Simulation summary

According to PBE0@PBE, a 2D slab of BiSbTe3 (space group P2/m) (thickness of 2 layers) has an electron affinity of 3.97 eV.
At the DFT (PBEsol) level, the (001) face of zincospiroffite (O8Te3Zn2) (11.5 Å thick film) shows an electron affinity of 2.59 eV.